| compound | symmetry | case | method | DOS within ~0.2 eV of E_F [states/eV per atom] |
|---|---|---|---|---|
| Ru7Ir | Cmm2 | - | optB88-vdW | 0.784 |
| Hg4SSeTe2 | R3m | cell parameters taken from Cd4SSeTe2 | DFT-LDA | 0.055 |
| BaHg2 | Imma | - | MN15-L | 0.634 |
| Al4N2PSb | Cm | - | N12 | 0.276 |